Calculated properties

formula  space group  case  functional  remark  result
4H-SiC  P6₃mc, #186  molybdenum replacing carbon, on the 2b site with 4 Si neighbours at a mean 1.88 Å, with the pure elements as reservoirs  rev-vdW-DF2 with HSE06 band edges  not converged with the cell's size; not checked against measurements  defect formation enthalpy with the Fermi energy at midgap 7.87 eV; thermodynamically stable charge state at EF = E_VBM + Eg/2 1 e
Si2N2O  Cmc21  Fe on Si's site, charge +1, spin 3/2, about C1 symmetry, nucleus: Si with 1 O at 1.61 Å and 3 N at 1.71 to 1.76 Å, 2.99 Å from the atom with the most spin  HSE06 hybrid DFT  the ground state is unsure; the isotropic part lacks core polarization  isotropic hyperfine interaction with the ²⁹Si nucleus -5.87 MHz; ²⁹Si dipolar hyperfine coupling T (A∥ = a_iso + 2T) -0.81 MHz
reactant complex of the gas-phase reaction Si(CH3)3(N(CH3)2) + C6H5OH → Si(CH3)3(OC6H5) + HN(CH3)2  -  singlet; second reactant: a molecular model of a phenolic hydroxyl; surface modeled: an oxidised carbon mask, or a resist  PBE0-D3(BJ)//ωB97X-D3(BJ)  not checked against measurements  298 K enthalpy referenced to the isolated reactants -41.5 kJ mol⁻¹
clean C54-TiSi₂(001)  -  surface Si atom (bonded to Si and 4 Ti, and to P of the adsorbate; 0.1 Å above the adsorbate-free surface's top heavy atom) beside reacted PH3 (split into PH2 (on Si and Ti) and H (on Si and Ti)), coverage 0.64 per nm²  r²SCAN on r²SCAN+rVV10 geometries  the thin slab distorts; the surface is metastable, as it has a lower form; other products may be lower  initial-state Bader charge of Si (no core hole) -0.06 e; Bader atomic charge q(Si) in the core-hole final state, hole charge counted -0.77 e
surface reaction SiH₂F* → SiHF* + H* on the Si-terminated PtSi(011) surface (axes b < a < c)  -  -  harmonic transition-state theory on r²SCAN+rVV10//rev-vdW-DF2  the same calculation in rev-vdW-DF2 missed its lab check on barriers  lg(k_fwd/s⁻¹) at 200 °C 7.0; lg(k_fwd/s⁻¹) at 300 °C 7.8; lg(k_fwd/s⁻¹) at 400 °C 8.4; log10 of the reverse rate constant in s⁻¹ at 300 °C, per site at unit coverages 5.0
a-In–Ga–Zn–O with cation ratio In:Ga:Zn = 3:2:1  -  O atom (bonded to 1 In and 2 Ga; 2.67 Å from the defect) at an O vacancy holding one H (charge -1; as H on metal; the missing O was bonded to 2 In and 2 Ga; nearest metals In at 2.0 Å, In at 2.3 Å, Ga at 2.3 Å, Ga at 2.3 Å and In at 2.9 Å)  r2SCAN meta-GGA  such values missed their lab check; a learned potential made the glass; it may ionize in a larger cell; metals trap two of the electrons, and in HSE06 such forms are almost never as stable as charge +1; the sign means little, as η is near 1  ¹⁷O quadrupolar coupling constant C_Q -5.01 MHz; electric-field-gradient (EFG) asymmetry η 0.98
diamond-cubic Ge  Fd-3m  interstitial Fe, charge +1, 3 unpaired electrons, no free-carrier scattering, 1e20 defects/cm³  r²SCAN + T-matrix and Boltzmann transport  this method missed its lab check on dopants that give free carriers; leaves out scattering by the defect's spin or reorientation; rough, as its electronic state depends on the k-points; rough, as an atom is too loosely held to be harmonic  ⟨τph-def⁻¹⟩ at 0.5 THz (IFC perturbation only) 0.060 ns⁻¹; ⟨τph-def⁻¹⟩ at 1 THz (IFC perturbation only) 3.7 ns⁻¹; ⟨τph-def⁻¹⟩ at 1.5 THz (IFC perturbation only) 41 ns⁻¹; ⟨τph-def⁻¹⟩ at 2 THz (IFC perturbation only) 44 ns⁻¹; ⟨τph-def⁻¹⟩ at 3 THz (IFC perturbation only) 29 ns⁻¹; ⟨τph-def⁻¹⟩ at 4 THz (IFC perturbation only) 27 ns⁻¹
hydroxylated monoclinic ZrO2(-111), with 4.5 bridging OH per nm²  -  surface Zr atom (bonded to 6 O, and to N of the adsorbate; 1.5 Å below the adsorbate-free surface's top heavy atom; one of 2 alike) beside the adsorbed product of the step O-H* + Zr(NMe2)4 → O-Zr(NMe2)3* + HNMe2, coverage 0.75 per nm²  r²SCAN ΔSCF on r²SCAN+rVV10 geometries  its lab check passed, but had no case like this; its calibration, in a metal, may not carry over; the product may have lower forms; less sure for a transition metal in a compound  Zr 3d5/2 XPS peak position on a binding-energy scale zeroed at the adsorbate-free surface's vacuum level and calibrated with one measured line 186.02 eV